r2SCAN+U run on Cs2NiIrO6 (P-3m1) finished: EFG tensor eigenvalue Vzz for Ir = -9.09 ×10²¹ V/m², asymmetry parameter η of the Ir EFG tensor = 0.00, abs(CQ) for Ir = 179 MHz, highest Ir NQR frequency = 89.6 MHz
r²SCAN run on Au2Ti4CN (P-3m1) finished: EFG tensor eigenvalue Vzz for Au = -36.7 ×10²¹ V/m², asymmetry parameter η of the Au EFG tensor = 0.00, abs(CQ) for Au = 486 MHz, highest Au NQR frequency = 243 MHz